Computed values

With PBEsol, we obtain for substitutional carbon on the oxygen site (6-fold site) in Nb2SrBa3O9 [P-3m1] (1 in 18) an energy of substitution of 8.4 eV.

Calculations on substitutional sulfur on the tellurium site (next to 1 Be) in Cd4BeTe5 [Cm] (1 in 15) with BEEF-vdW (remark: doubtful: it includes the strain energy of another functional's geometry) yield an energy of substitution of -0.6 eV.

Calculations on substitutional cesium on the rubidium site (site 1 of 3) in ordered Rb1.5K0.5AuSb [Pm] (1 in 12) with optB88-vdW (remark: doubtful: it includes the strain energy of another functional's geometry) yield an energy of substitution of -0.1 eV.

Calculations on substitutional gold on the gallium site in alpha-GaAgO2 (1 in 7) with r2SCAN yield an energy of substitution of 6.4 eV.

Calculations on substitutional molybdenum on the silicon site in hexagonal WSi2 (1 in 18) with HSE06 (remark: doubtful: it includes the strain energy of another functional's geometry) yield an energy of substitution of 2.9 eV.

Calculations on Cd substituting for In in In2GaP2Sb [I-4m2] (1 in 10) with r²SCAN+rVV10 (remark: doubtful: it includes the strain energy of another functional's geometry) yield an energy of substitution of 0.5 eV.

Calculations on substitutional sodium on the strontium site in RhScSr3O6 [R-3c] (1 in 12) with PET-OMat-S+D3(BJ) (machine-learned potential) yield an energy of substitution of 2.9 eV.

With r²SCAN+rVV10, we obtain for substitutional chromium on the aluminum site in Al2ZnO4 spinel [Fd-3m] (1 in 8) an energy of substitution of 2.2 eV.

Calculations on Ge substituting for Al in Ag7Al [P4/mmm] (1 in 4) with r2SCAN (remark: doubtful) yield an energy of substitution of 0.7 eV.

With r2SCAN, we obtain for Sn substituting for Al (site 6 of 7) in MoAl4 [Cm] (1 in 24) an energy of substitution of 0.8 eV.

Calculations on Zr substituting for Cd in Cd2SnO4 [Pbam] (1 in 8) with PBEsol yield an energy of substitution of -4.2 eV.

Calculations on substitutional bismuth on the titanium site (site 2 of 2) in Ti3La4O12 [R-3] (1 in 6) with HSE06 yield an energy of substitution of 8.9 eV.